First-principles data

Compound & Space group & System & Theory & Remark & Result \\
\hline
OsAl & Pm-3m & Sb migration by the vacancy mechanism, on Al's site, paired with a vacancy of Al & DFT-r2SCAN & in the lowest pair an atom of Os has filled the Al vacancy and left its own site empty & Bader charge of Sb in the lowest-energy configuration 0.55 e; magnetic moment of Sb in the lowest-energy state 0 μB; relaxation volume in the lowest-energy state 4.9 Å^3; closest Sb-Os contact in the lowest-energy structure 2.60 Å; closest Sb-Al contact in the lowest-energy structure 2.96 Å \\
interstitial Sb in amorphous BN with sp²-hybridized bonding & - & charge state -1, ground-state site in each structural model, averaged over models & DFT-r2SCAN & the glass is a bond-switching model; the guest binds to a flaw of the glass in some cells; an electronic state is unsure & q_Bader(Sb) 0.32 e; total spin moment M_tot 0.0 μB \\